{"formula": "decomposition of adsorbed RuCl(CO)₃ to adsorbed RuCl(CO)₂ and adsorbed CO on the Ru(0001) surface", "xc": "RPBE//rev-vdW-DF2", "remark": "this method puts whole depositions too far uphill", "reaction energy at infinite separation of the adsorbed species [eV]": -0.11}
{"formula": "bare Mo(110)", "case": "reaction Hhfac → hfac* + H* (by O-H scission; Hhfac = hexafluoroacetylacetone (enol)), 1.12 nm² cell", "xc": "RPBE//r2SCAN+rVV10", "remark": "not checked against measurements", "reaction energy with the products still adsorbed and the surface annealed, referenced to the separated reactants [eV]": -2.29}